Within r2SCAN, SmGa (Cmcm) is found to have a volume per atom of 25 Å^3/atom.